Calculated properties

- reaction Ni(CH2CHCH2)2* → Ni(CH2CHCH2)* + CH2CHCH2* on Ni-terminated δ-Ni2Si(100) (axes b < a < c) precovered with 7.6 H per nm², supercell area of 1.05 nm²: RPBE//rev-vdW-DF2 (remark: it binds differently on the clean surface) change in apparent activation energy relative to the clean surface, both measured from the gas phase 0.38 eV